{"formula": "SrSb3", "sg": "C2/m", "xc": "MACE-MPA-0 (machine-learned potential)", "remark": "without LO-TO splitting", "highest-frequency Γ mode without LO–TO splitting [cm^-1]": 147}
{"formula": "Sr4BaN2Te2", "sg": "C2/m", "xc": "PBEsol+D3", "remark": "doubtful: it relaxed to a cell whose proportions differ from the given one's by over 8%; without LO-TO splitting", "highest-frequency Γ mode without LO–TO splitting [cm^-1]": 462}
{"formula": "tetra-auricupride (CuAu)", "case": "+2% axial strain along [100] at fixed cross-section", "xc": "DFT (r2SCAN)", "remark": "without LO-TO splitting", "highest-frequency Γ mode without LO–TO splitting [cm^-1]": 181}
{"formula": "AlNaSe2", "sg": "C2/c", "case": "(001)-plane biaxial strain: +0.8%", "xc": "PET-OMat-S+D3(BJ) (machine-learned potential)", "remark": "doubtful: it relaxed to a cell whose proportions differ from the given one's by over 8%; without LO-TO splitting", "highest-frequency Γ mode without LO–TO splitting [cm^-1]": 409}
{"formula": "MgZnSn2O6", "sg": "R3", "xc": "hybrid DFT (HSE06)", "remark": "without LO-TO splitting", "highest-frequency Γ mode without LO–TO splitting [cm^-1]": 648}
{"formula": "ZnHg3CdS5", "sg": "R3m", "case": "under an applied pressure of 1.5 GPa", "xc": "DFT (PBEsol)", "remark": "without LO-TO splitting", "highest-frequency Γ mode without LO–TO splitting [cm^-1]": 328}
{"formula": "Zn3Hg2S2Te3", "sg": "Imm2", "case": "ε_[100] = -1%, uniaxial", "xc": "DFT (PBEsol)", "remark": "without LO-TO splitting", "highest-frequency Γ mode without LO–TO splitting [cm^-1]": 270}
{"formula": "wolframite-type scandium orthotantalate", "case": "(010)-plane biaxial strain: +1.5%", "xc": "DFT (PBEsol)", "remark": "without LO-TO splitting", "highest-frequency Γ mode without LO–TO splitting [cm^-1]": 801}
{"formula": "Ag2Pt6B", "sg": "Fm-3m", "xc": "DFT (PBEsol)", "remark": "without LO-TO splitting", "highest-frequency Γ mode without LO–TO splitting [cm^-1]": 586}
{"formula": "AgRhMg4", "sg": "P4/mmm", "case": "under an applied pressure of 4.5 GPa", "xc": "DFT (r2SCAN)", "remark": "without LO-TO splitting", "highest-frequency Γ mode without LO–TO splitting [cm^-1]": 363}
{"formula": "Ba2GaNbO6", "sg": "Fm-3m", "case": "+1.5% biaxial strain in the (111) plane", "xc": "DFT (r2SCAN)", "remark": "without LO-TO splitting", "highest-frequency Γ mode without LO–TO splitting [cm^-1]": 744}
{"formula": "Ti2CuAl5", "sg": "Cmmm", "xc": "PET-MAD-S 1.6 (machine-learned potential)", "remark": "without LO-TO splitting", "highest-frequency Γ mode without LO–TO splitting [cm^-1]": 394}
{"formula": "CaIn2As2", "sg": "R-3m", "xc": "DFT (r2SCAN)", "remark": "without LO-TO splitting", "highest-frequency Γ mode without LO–TO splitting [cm^-1]": 212}
{"formula": "LaFeF6", "sg": "Fm-3m", "case": "+1.6% biaxial strain in the (110) plane, other dimensions held", "xc": "CAM-B3LYP", "remark": "without LO-TO splitting", "highest-frequency Γ mode without LO–TO splitting [cm^-1]": 587}
{"formula": "HfMnCuRh", "sg": "F-43m", "xc": "DFT (r2SCAN)", "remark": "without LO-TO splitting", "highest-frequency Γ mode without LO–TO splitting [cm^-1]": 198}
{"formula": "Ga4NAs2P", "sg": "I-42m", "xc": "DFT (PBEsol)", "remark": "without LO-TO splitting", "highest-frequency Γ mode without LO–TO splitting [cm^-1]": 515}
{"formula": "PtLaSi", "sg": "I4_1md", "case": "(001)-plane biaxial strain: -1%", "xc": "PET-OMat-S (machine-learned potential)", "remark": "without LO-TO splitting", "highest-frequency Γ mode without LO–TO splitting [cm^-1]": 318}
{"formula": "FeEuGe3", "sg": "I4mm", "xc": "hybrid DFT (HSE06)", "remark": "doubtful; without LO-TO splitting", "highest-frequency Γ mode without LO–TO splitting [cm^-1]": 236}
{"formula": "potassium hexafluorotantalate(V)", "sg": "P4_2/mcm", "xc": "DFT (PBEsol)", "remark": "without LO-TO splitting", "highest-frequency Γ mode without LO–TO splitting [cm^-1]": 678}
{"formula": "Sr4OSe3", "sg": "R-3m", "xc": "DFT (PBEsol)", "remark": "without LO-TO splitting", "highest-frequency Γ mode without LO–TO splitting [cm^-1]": 298}
{"formula": "Cd4ZnSSeTe3", "sg": "Cm", "case": "in the Mg4ZnSSeTe3 lattice", "xc": "MACE-MPA-0 (machine-learned potential)", "remark": "without LO-TO splitting", "highest-frequency Γ mode without LO–TO splitting [cm^-1]": 266}
{"formula": "HgZn4Te5", "sg": "R3m", "xc": "DFT (PBEsol)", "remark": "without LO-TO splitting", "highest-frequency Γ mode without LO–TO splitting [cm^-1]": 195}
{"formula": "BiAgSF2", "sg": "Cmcm", "xc": "PET-OMAD-S (machine-learned potential)", "remark": "without LO-TO splitting", "highest-frequency Γ mode without LO–TO splitting [cm^-1]": 387}
{"formula": "AuPd2V", "sg": "P4/mmm", "case": "+1.5% axial strain along [100] at fixed cross-section", "xc": "SevenNet-0 (machine-learned potential)", "remark": "without LO-TO splitting", "highest-frequency Γ mode without LO–TO splitting [cm^-1]": 220}